Q: What does GW (G0W0 from PBE) give for SnSiO₄ in #216?
A: The calculated E_gap is 5.9 eV.

Task: estimate the DFT (PBE) result for CdPbSTe in #160 (on the lattice of CdHgSTe).
Answer: orientationally averaged effective hole mass (harmonic average) 0.726 m0

Task: estimate the DFT (PBEsol) result for ScGa₃Al₂As₆ in #156.
Answer: enthalpy of formation -0.4 eV/atom

Task: estimate the DFT (r2SCAN) result for a two-dimensional crystal of Mo₂SeTe₃ (+1% uniaxial strain in its plane, at right angles to a shortest lattice vector) (remark: doubtful).
Answer: EA 3.6 eV

Q: What does HSEsol give for TiRu₂NbO₈ in #65?
A: The total magnetic moment per atom is 0.2 Bohr magnetons per atom.

Task: estimate the MACE-MPA-0 (machine-learned potential) result for Mo₂NbCN₂ in #6.
Answer: enthalpy of formation -0.4 eV/atom

Task: estimate the PBE+U result for SrGd₂AlP₃ in #64.
Answer: largest local magnetic moment (spin contribution) 6.970 μB

Task: estimate the PBEsol0 result for Ga5ScN6 in R3.
Answer: calculated E_gap 4.1 eV

Q: What does LAK give for a two-dimensional crystal of WMoSe₄ (on the lattice of WMoS4)?
A: The calculated E_gap is 1.6 eV.

Q: What does DFT (PBE) give for InGa₂As₃ in #44?
A: The density ρ is 5.175 g cm⁻³, the mean distance to the closest neighbouring atom is 2.517 Å, the lattice constant a is 4.164 Å, the b-axis length is 12.50 Å, the c is 5.905 Å and the mean distance d_avg of the 4 nearest atoms from the As site is 2.555 Å.

Q: What does DFT (r2SCAN) give for Y₂MgP₂Br₂ in #160?
A: The m_e* is 0.43 m0.

Task: estimate the DFT (r2SCAN) result for BaSrHf₂O₆ in #225 (-2.4% biaxial strain in the (001) plane).
Answer: volume per atom 14 Å³ per atom

Q: What does DFT (PBEsol) give for a two-dimensional crystal of ZrS₂ (+1.5% biaxial strain in its plane)?
A: The valence band maximum below the vacuum level is 6.8 eV.

Task: estimate the rSCAN result for hcp Pd in #194.
Answer: density of states within about 0.2 eV of the Fermi energy 2.319 states/eV per atom and Fermi velocity averaged over the Fermi surface 2.240 10⁵ m/s

Task: estimate the DFT (LDA) result for WMo in #65 (+4.5% biaxial strain in the (010) plane).
Answer: distance from molybdenum to the furthest atom in its first coordination sphere 2.835 Å and lattice strain Δd/d_0 of the (010) planes -3.813 %

Q: What does revTPSS give for Pt4AgCuIn2 in P4/mmm?
A: The density of states within about 0.2 eV of the Fermi energy is 0.238 states/eV per atom.

Q: What does DFT (LDA) give for CsBiSeTe in #25?
A: The volume per atom is 47 Å³ per atom.

Task: estimate the DFT (PBEsol) result for Zn₅S₃Se₂ in #160.
Answer: m_e* 0.14 m0

Q: What does SevenNet-l3i5 (machine-learned potential) give for LaYHf₂O₇ in #74?
A: The volume per atom is 14 Å³ per atom.

Q: What does MACE-MPA-0 (machine-learned potential) give for TaZrN2 in P-6?
A: The VRH shear modulus G is 92.01 GPa, the VRH-averaged elastic modulus E is 242.5 GPa, the elastic modulus C11 is 347.6 GPa, the elastic modulus C12 is 187.9 GPa, the elastic modulus C13 is 136.8 GPa and the elastic modulus C33 is 377.7 GPa.

Q: What does B3LYP give for Ca5As3H in P63/mcm?
A: The calculated E_gap is 1.5 eV.

Q: What does PET-OMAD-S+D3(BJ) (machine-learned potential) give for 2H-SnS2 in P-3m1?
A: The volume per atom is 21 Å³ per atom.

Task: estimate the DFT (PBE) result for Mg₂CuO₃ in #71 (+1.6% uniaxial strain along [010]).
Answer: calculated E_gap 0.0 eV

Q: What does revTPSS give for Ge₉C in #160?
A: The density of states within about 0.2 eV of the Fermi energy is 0.075 states/eV per atom.